Computed values

crystal & symmetry & system & method & remark & result \\
\hline
purple plague (AuAl2) & Fm-3m & - & r2SCAN + spin-orbit coupling + Boltzmann transport & the same calculation in r2SCAN missed its lab check & phonon-limited resistivity at 295 K 6.84 μΩ cm; phonon-limited resistivity at 373 K 8.94 μΩ cm; phonon-limited resistivity at 673 K 16.6 μΩ cm \\
adsorbed MoF$_{5}$ on Mo(111) & - & - & RPBE//rev-vdW-DF2 & the same calculation in rev-vdW-DF2 missed its lab check; some starts fell apart, so it may be short-lived & adsorption energy (negative if bound) -3.46 eV; formation energy (against Mo(s), HF(g) and H2(g)) -4.13 eV \\
polar orthorhombic (Pca21) HfO$_{2}$ with Ti on 6.25% of the cation sites & - & (111) film at -1% biaxial strain, one quasi-random Hf30Ti2O64 cell, uniform polarization reversal with the polar and spacer layers swapping roles & LDA & the same calculation in r2SCAN+rVV10 missed its lab check; real films switch at far lower fields & intrinsic coercive field from the path's steepest slope (forward) 14.4 MV/cm; intrinsic coercive field from the path's steepest slope (backward) 14.5 MV/cm \\
aqueous species Cu(C$_{2}$O$_{4}$)(H$_{2}$O)⁻ & - & distorted T-shaped, singlet, ligand bound by 2 carboxyl O; ligand, in any protonation state: oxalate & B3LYP-D4/C-PCM with no outer waters & - & highest harmonic wavenumber 3815 cm-1 \\
aqueous conversion of [Ni(S2O3)(H2O)5] (octahedral, triplet, ligand bound by 1 S) to [Ni(S2O3)(H2O)4] (octahedral, triplet, ligand bound by 1 S and 1 sulfuryl O) & - & balanced by liquid water; ligand, in any protonation state: thiosulfate & r2SCAN-D4/SMD//B3LYP-D4 with no outer waters & not checked against measurements & standard Gibbs energy change at 25 °C 2.7 kJ/mol \\
zinc-blende GaAs & F-43m & B on Ga's site next to O on As's site, in its lowest form at each charge & DD-r2SCAN & - & lowest principal value of the elastic dipole (positive if it expands the crystal) (charge +1, Fermi level at the valence band top) -7.2 eV; middle principal value of the elastic dipole (positive if it expands the crystal) (charge +1, Fermi level at the valence band top) -4.2 eV; highest principal value of the elastic dipole (positive if it expands the crystal) (charge +1, Fermi level at the valence band top) 2.1 eV \\
AsO$_{2}$I → AsO$_{2}$ + I (gas phase) & - & - & B2GP-PLYP-D3(BJ)//ωB97X-D3(BJ) & not checked against measurements & bond dissociation energy at 0 K 1.57 eV \\
an interstitial N2 molecule in amorphous Ga2O3 & - & charge 0, as an N2 molecule, with N bonded to no metal, and N bonded to no metal & r2SCAN & a learned potential made the glass & N-N bond length 1.093 Å; highest harmonic wavenumber of the defect's atoms, with the host held 2420 cm-1; mean Bader charge of that N -0.01 e \\
B + S system (two neutral atoms in free space) & - & lowest electronic state found, relative to the separate atoms & scalar-relativistic MP2 & not checked against measurements & interaction energy (0.7 Å apart) 91.28 eV; interaction energy (0.8 Å apart) 58.50 eV; interaction energy (0.9 Å apart) 35.23 eV; interaction energy (1 Å apart) 18.93 eV; interaction energy (1.1 Å apart) 8.177 eV; interaction energy (1.2 Å apart) 1.446 eV \\
the gas-phase dissociation SnMe3(dmae)⁻ → SnMe3 + dmae⁻ & - & dmae: 2-dimethylaminoethoxo & ωB97M-V//ωB97X-D3(BJ) & not checked against measurements; the ion is at best metastable; a dipole-bound anion wouldn't show in this basis & dissociation energy at 0 K 1.44 eV \\
ditantalum silicide & I4/mcm & - & RPBE//rev-vdW-DF2 & - & harmonic enthalpy of formation at 298 K -0.550 eV/atom \\
amorphous In-Ga-O with In:Ga = 1:1 & - & Ga atom (bonded to 5 O at 1.87 to 2.06 Å), defect-free, quenched sample 1 & HSE06 on r2SCAN geometries & such values missed their lab check; a learned potential made the glass & quadrupole coupling C_Q of ⁷¹Ga 14.4 MHz \\
S substituting for Ni at the coincidence interface of Pnma NiSi(010) with Ta-terminated WC-type TaN(0001) & - & one solute atom per 1.42 nm², matched at 5:19 surface cells, rotated by 7.4°, TaN strained by 3.5% and -3% & r2SCAN & not checked against measurements; an idealized interface, with no sites tried inside the TaN; the host has moments that may be an artifact; the conductor would break within itself first & free-surface segregation energy from a substitutional site in bulk NiSi (negative if bound) (solute on the NiSi fracture surface) -5.17 eV \\
SiCl3 adsorbed on Si-terminated CoSi2(111) & - & - & rev-vdW-DF2 & - & net Bader charge on the adsorbate -0.21 e; work function change on adsorption (one adsorbate per 1.12 nm²) 0.52 eV; highest harmonic wavenumber of the adsorbate 481 cm-1 \\
β-Si3N4 & P63/m & C on N's site next to C on Si's site, charge +2, spin 1/2, on the N site with 3 Si at a mean 1.73 Å, about Cs symmetry, nucleus: Si with 3 N at 1.73 to 1.77 Å and 1 C at 1.95 Å, 1.95 Å from the atom with the most spin & DD-PBE0 on HSE06 geometries & the isotropic part lacks core polarization & isotropic ²⁹Si hyperfine coupling a 48.1 MHz; axial ²⁹Si hyperfine coupling b (A∥ = a + 2b) 2.42 MHz \\
AlN(0001) with a mixed 3:1 NH$_{2}$:NH$_{3}$ termination, one group on every top Al atom & - & acetic acid adsorbed, 1.00 nm² cell & r2SCAN+rVV10 & not checked against measurements; the polar slab has an unscreened field & molecular adsorption energy (negative if bound) -0.63 eV \\
gas-phase reaction Ru(C6H6) + Si(OH)(NH2)3 → RuH(OSi(NH2)3)(C6H6) & - & second reactant: a molecular model of a silanol on nitride; surface modeled: silicon nitride & PW6B95-D3(BJ)//ωB97X-D3(BJ) (ωB97X-V for some structures) & not checked against measurements; another of the model's groups binds in the highest saddle, which may lie too low & activation enthalpy at 298 K (from separated reactants, triplet path) 2.2 kJ/mol \\
initially bare amorphous InGaZnO4, after adsorbing 0.9 HBr per nm² & - & 1.16 nm² cell & HSE06//r2SCAN+rVV10 & one patch of a glass that a learned potential made & highest occupied level of the slab's upper half (relative to vacuum) -7.81 eV; lowest unoccupied level of the slab's upper half (relative to vacuum) -4.89 eV \\
non-crystalline Al$_{2}$O$_{3}$ & - & reaction Al-O + CH3OH → Al-OCH3 + H-O of one molecule with one Al-O bond, at one 1.81 Å bond picked as typical, with the attacked Al bonded to 4 O, and the leaving O to 4 Al at angles of 105°, 106° and 109° to the bond & r2SCAN+rVV10 & a learned potential made the glass; a higher saddle may lie on the way & calculated gap of the cell at Γ (at the transition state) 4.08 eV \\
gas-phase reaction Mg(vinyl)2 → MgH(vinyl) + C2H2 & - & - & ωB97M(2)//PBE0-D3(BJ) & not checked against measurements & activation enthalpy at 298 K (one step) 193.5 kJ/mol \\
adsorbed Rh(CH$_{2}$CHCHCH$_{2}$) on Rh(111) & - & - & optB88-vdW//rev-vdW-DF2 & the same calculation in rev-vdW-DF2 missed its lab check & formation energy (against Rh(s), CH4(g) and H2(g)) 3.81 eV \\
OH(ads) → H(ads) + O(ads) on Ru(0001) at 5.9 nm⁻² I precoverage & - & 1.02 nm² cell & r2SCAN+rVV10//rev-vdW-DF2 & the same calculation in rev-vdW-DF2 missed its lab check on clean surfaces' barriers & activation barrier from the adsorbed reactant 1.31 eV; reverse activation barrier from the separately adsorbed products 1.60 eV; energy of the transition state less that on the clean surface, both relative to the gas 0.78 eV \\
OH-covered monoclinic HfO$_{2}$(-111) (2.3 terminal OH nm⁻², 2.3 bridging OH nm⁻²) & - & band of the antisymmetric C-H stretch of CH2 bonded to C and Zn (one mode per cell) at the reacting site after the step O-H* + ZnEt2 → O-ZnEt* + C2H6, 1.3 nm² cell & PBEsol & not checked against measurements; the product may have lower forms & infrared intensity (per cell, field normal to the surface) 0.0 km/mol \\
gas-phase dissociation Mo(NtBu)2F2⁺ → Mo(NtBu)F2⁺ + NtBu & - & - & ωB97M-V//ωB97X-D3(BJ) & not checked against measurements; the double hybrid and the other functionals disagree & dissociation energy at 0 K 4.03 eV \\
solid Al2(NEt2)2(tBu)Cl3 & - & molecular crystal, space group P21/c, 4 formula units per primitive cell, hypothetical packing copied from the Ga analogue & rev-vdW-DF2 & this method missed its lab check on differences between like compounds; this functional's sublimation energies depend on the pseudopotentials & static sublimation energy (no vibrations) 128.5 kJ/mol; sublimation enthalpy at 298 K (estimated as the static energy minus 2RT) 123.6 kJ/mol; energy to separate the crystal into unrelaxed molecules 130.6 kJ/mol; energy change of a free molecule on relaxing from its shape in the crystal -2.1 kJ/mol \\
H/Si(001)-(2×1) & - & reaction BCl3(g) + H* → BCl2* + HCl(g) (exchange with a surface group; the two bonds swap partners) at a surface Ge atom next to Si, 2.36 nm² cell & transition-state theory on ωB97M-V//r2SCAN+rVV10 & not checked against measurements & log10 of the rate of crossing the barrier in s⁻¹ (from the gas at 1 Torr, per free site, 400 °C) -7.9; log10 of the rate of crossing the barrier in s⁻¹ (from the gas at 1 Torr, per free site, 600 °C) -5.5; log10 of the rate of crossing the barrier in s⁻¹ (from the gas at 1 Torr, per free site, 800 °C) -3.9; log10 of the rate of crossing the barrier in s⁻¹ (from the gas at 1 Torr, per free site, 1000 °C) -2.8; log10 of the rate constant of crossing the barrier in s⁻¹ (from the adsorbed state, 400 °C) 0.4; log10 of the rate constant of crossing the barrier in s⁻¹ (from the adsorbed state, 600 °C) 3.2 \\
non-polar orthorhombic (Pbcn) HfO2 with Mg on 3.12% of the cation sites and compensating vacancies on 1.56% of the O sites & - & clamped to the polar phase's (001) plane at -3% biaxial strain, in its own lowest orientation, one quasi-random Hf31MgO63 cell & r2SCAN+rVV10 & not checked against measurements & shortest edge of the pseudocubic cell 4.865 Å; middle edge of the pseudocubic cell 5.066 Å; longest edge of the pseudocubic cell 5.786 Å \\
O interstitial in amorphous In-Ga-Zn-O (In:Ga:Zn = 1:3:2) & - & at a site where it rests at charge 0 as a peroxide ion, with O bonded to Ga at 1.96 Å, Zn at 2.13 Å, and O bonded to Ga at 1.94 Å, Ga at 2.19 Å & r2SCAN & a learned potential made the glass; not checked against measurements, and a related check on crystals missed; a single hole may be bound too weakly; one site in one model & transition level below conduction band (0/-1) 0.79 eV; transition level below conduction band (-1/-2) 1.00 eV; transition level above valence band (0/-1) 0.80 eV; transition level above valence band (-1/-2) 0.59 eV \\
gaseous InH(NH2)⁺ & - & singlet, cation of: amidohydridoindium & ωB97X-D3(BJ) & a structure keeps a stray imaginary mode & zero-point energy 0.834 eV; highest harmonic wavenumber 3701 cm-1 \\
HZO & Pc & Co interstitial (Co$_\text{i}$), an ordered alloy, in the lowest form on its migration path & PBEsol & a rival form or path lies close; the supercell may bias an open shell's anisotropy; not checked against measurements & lowest principal value of the elastic dipole (positive if it expands the crystal) (charge 0) 9.1 eV; middle principal value of the elastic dipole (positive if it expands the crystal) (charge 0) 10.8 eV; highest principal value of the elastic dipole (positive if it expands the crystal) (charge 0) 13.3 eV \\
gaseous Ir(dmae)⁺ & - & doublet, cation of: (2-dimethylaminoethoxo)iridium & ωB97X-D3(BJ) & - & zero-point energy 4.021 eV \\
CH3N(CH3)CH2C(CH3)O adsorbed on Al-terminated θ-CuAl2(001) & - & - & rev-vdW-DF2 & - & shortest bond from adsorbate C to surface Al 2.08 Å; shortest bond from adsorbate O to surface Al 1.85 Å; shortest bond from adsorbate N to surface Al 2.14 Å; longest C-C bond length within the adsorbate 1.55 Å; C-O bond length within the adsorbate 1.51 Å; longest C-N bond length within the adsorbate 1.50 Å \\